Calculated properties

corundum (Al₂O₃), As at the O position, neutral, 1 unpaired electron, 1e20 defects/cm³, averaged over directions; HSE06 (partly with r²SCAN force constants) + T-matrix and Boltzmann transport (remark: the same calculation in r2SCAN missed its lab check; leaves out scattering by the defect's spin or reorientation); reduction of the lattice thermal conductivity at 300 K 34 %; added thermal resistivity at 300 K 14 m K/kW